Computed values

formula  case  theory  remark  quadrupole coupling C_Q of ⁶⁷Zn [MHz]
amorphous InGaZnO4 (cooled at 270 K/ps)  Zn atom (bonded to 4 O at 1.91 to 2.11 Å), defect-free, quenched sample 5  LAK on r²SCAN geometries  such values missed their lab check; a learned potential made the glass  24.4